Simulation summary

According to r²SCAN, B1 LiCl (under biaxial strain of +4.5% in the (110) plane, other dimensions fixed) has an energy relative to the unstrained cell of 16.29 meV/atom and a mean in-plane stress, positive in tension of 3.130 GPa.
According to LAK, Ag2CuSn intermetallic [P21/m, monoclinic] (under biaxial strain of +4.5% in the (100) plane, other dimensions fixed) (remark: doubtful: it includes the strain energy of another functional's geometry) has an energy relative to the unstrained cell of -96.96 meV/atom.
According to GGA-PBEsol, Hf2RuNi intermetallic [P4/mmm, tetragonal] ((001)-plane biaxial strain: +2%) (remark: doubtful) has an energy relative to the unstrained cell of 11.41 meV/atom.
According to GGA-PBEsol, In2Ga2PSb3 [Amm2] (+0.8% biaxial strain in the (001) plane) has an energy relative to the unstrained cell of 0.801 meV/atom and a mean in-plane stress, positive in tension of 0.576 GPa.
At the PET-MAD-S 1.6 (machine-learned potential) level, In6P5As [C222] (-0.8% biaxial strain in the (001) plane) shows an energy relative to the unstrained cell of 0.835 meV/atom and a mean in-plane stress, positive in tension of -0.639 GPa.
According to CHGNet 0.3.0 (machine-learned potential), GeSi3 [P3m1, trigonal] (under biaxial strain of +2.4% in the (0001) plane, other dimensions fixed) has an energy relative to the unstrained cell of 9.351 meV/atom and a mean in-plane stress, positive in tension of 2.648 GPa.
At the PET-OMat-S (machine-learned potential) level, zirconium titanium oxide (ZrTiO4) [I-4m2, tetragonal] ((001)-plane biaxial strain: +1%) shows an energy relative to the unstrained cell of 2.123 meV/atom and a mean in-plane stress, positive in tension of 2.575 GPa.
At the GGA-PBE level, NaBaZrBiO6 [F-43m, cubic] ((001)-plane biaxial strain: -1.2%) shows an energy relative to the unstrained cell of 4.410 meV/atom and a mean in-plane stress, positive in tension of -3.921 GPa.
According to MEAM (force field), Pt7Ni [P2/m] (+2% biaxial strain in the (001) plane) has an energy relative to the unstrained cell of 11.63 meV/atom and a mean in-plane stress, positive in tension of 6.126 GPa.
According to PET-OMat-S (machine-learned potential), ZrVTe8 [P422] (-1% uniaxial strain along [110]) has an energy relative to the unstrained cell of 0.541 meV/atom and a uniaxial stress, positive in tension of -0.571 GPa.
According to rVV10, titanium sulfide (TiS2) [P63/mmc, hexagonal] (ε_[0001] = -0.5%, uniaxial) has an energy relative to the unstrained cell of 0.083 meV/atom and a uniaxial stress, positive in tension of -0.277 GPa.
According to PET-OMAD-S (machine-learned potential), red lead (Pb3O4) (ε_[100] = +2%, uniaxial) has an energy relative to the unstrained cell of 0.399 meV/atom and a uniaxial stress, positive in tension of 0.325 GPa.
According to PET-OMat-S (machine-learned potential), titanium nickel silicide (Ti7NiSi8) [Pm, monoclinic] ((001)-plane biaxial strain: -1.5%) has an energy relative to the unstrained cell of 5.859 meV/atom and a mean in-plane stress, positive in tension of -4.341 GPa.
According to PET-MAD-S 1.6 (machine-learned potential), sodium nickel oxide (Na2NiO2) [Immm, orthorhombic] (ε_[100] = +2%, uniaxial) has an energy relative to the unstrained cell of 3.542 meV/atom and a uniaxial stress, positive in tension of 4.681 GPa.
At the PET-MAD-S 1.6 (machine-learned potential) level, lanthanum palladium arsenide (LaPd2As2) [I4/mmm, tetragonal] ((001)-plane biaxial strain: +3%) shows an energy relative to the unstrained cell of 14.97 meV/atom and a mean in-plane stress, positive in tension of 3.832 GPa.
At the CHGNet 0.3.0 (machine-learned potential) level, TiPtSi [F-43m] (-1% uniaxial strain along [001]) shows an energy relative to the unstrained cell of 0.001 meV/atom and a uniaxial stress, positive in tension of -0.041 GPa.
At the SCAN level, high quartz (SiO2) ((10-10)-plane biaxial strain: +2%) shows an energy relative to the unstrained cell of 7.212 meV/atom and a mean in-plane stress, positive in tension of 4.457 GPa.
According to GGA-PBE, Li2O [Fm-3m] (+3.6% biaxial strain in the (110) plane) (remark: doubtful: it includes the strain energy of another functional's geometry) has an energy relative to the unstrained cell of 6.139 meV/atom.
According to MACE-MPA-0 (machine-learned potential), Hf4AuAgAl6 [C2/m] (-1% biaxial strain in the (001) plane) has an energy relative to the unstrained cell of 3.215 meV/atom and a mean in-plane stress, positive in tension of -2.962 GPa.
According to PET-OMat-S (machine-learned potential), BaFe2PAs [I4mm, tetragonal] (ε_[110] = +3.6%, uniaxial) has an energy relative to the unstrained cell of 10.01 meV/atom and a uniaxial stress, positive in tension of 4.553 GPa.
According to PET-OMat-S (machine-learned potential), barium lead zirconium oxide (BaPbZr2O6) [P4/mmm, tetragonal] (ε_[110] = -1.5%, uniaxial) has an energy relative to the unstrained cell of 2.199 meV/atom and a uniaxial stress, positive in tension of -3.139 GPa.
According to LDA, a 2D sheet of Sb2Te3 (in-plane ε_xx = ε_yy = +0.5%) has an energy relative to the unstrained cell of 0.346 meV/atom and a mean in-plane stress, positive in tension of 0.403 N/m.
At the MACE-MPA-0 (machine-learned potential) level, HfZrCN [P-6m2, hexagonal] (under biaxial strain of -3% in the (0001) plane, other dimensions fixed) shows an energy relative to the unstrained cell of 45.17 meV/atom and a mean in-plane stress, positive in tension of -20.38 GPa.
According to SevenNet-l3i5 (machine-learned potential), molybdenum phosphide (MoP) [P63/mmc, hexagonal] (under biaxial strain of +3% in the (0001) plane, other dimensions fixed) has an energy relative to the unstrained cell of 26.14 meV/atom and a mean in-plane stress, positive in tension of 8.979 GPa.